First-principles data

GaAlB2P4 (space group Cm), (010) surface, 3.5 Å film by PBEsol => electron affinity 4.3 eV
CrTi4N4 (space group I4/m) by r2SCAN => density of states within about 0.4 eV of the Fermi level 0.423 states/eV per atom, spin polarisation near the Fermi level -13.27 %, largest spin moment on one atom 2.026 μB
Mo2W4C3 (space group Cm) by HSE12s => density of states within about 0.4 eV of the Fermi level 0.480 states/eV per atom
Zr3Si2 (space group P4/mbm) by r2SCAN => volume 19 Å³ per atom